We ran the study of doping limits (r2SCAN, against HSE06's band edges) on DyAgTe2 (dysprosium silver telluride) (space group P-421m) and found that its E_CBM − E_pin for n-type doping is 0.598 eV and its p-type pinning energy relative to the VBM is -0.15 eV.
We ran DFT-r2SCAN on V2MoO8 (space group Cmm2) and found that its ε∞ (r2SCAN) is 5.85.